[TASK] C on O's site with added H near the interface of amorphous Al2O3 on amorphous InGaZnO4, 6.9 Å into the amorphous InGaZnO4 from interface 1 (remark: one site in one model; one charge is only metastable; the glass itself may hold the carrier; the passivant doesn't stay bonded at the defect; includes a wider rearrangement of the stack; an unsure charge correction; its depth differs with its charge; the same calculation in HSE06 missed its lab check): Et − Ev (+7/+5), a-InGaZnO4 = 2.72 eV
[HISS] N on O's site near the interface of amorphous SiO2 on amorphous InGaZnO4, 6.3 Å into the amorphous InGaZnO4 from interface 2 (remark: one site in one model; a metastable level in HSE06; includes a wider rearrangement of the stack; an unsure charge correction; its depth differs with its charge; the same calculation in HSE06 missed its lab check): Et − Ev (+5/+4), a-InGaZnO4 = 2.23 eV, Et − Ev (+4/+3), a-InGaZnO4 = 2.46 eV
[HSE06] W on Ga's site with added H near the interface of amorphous HfO2 on amorphous InGaZnO4, 1.4 Å into the amorphous InGaZnO4 from interface 1 (remark: one site in one model; one charge is only metastable; includes a wider rearrangement of the stack; not checked against measurements): Et − Ev (+2/+1), a-InGaZnO4 = 3.97 eV, Et − Ev (+2/0), a-InGaZnO4 = 3.83 eV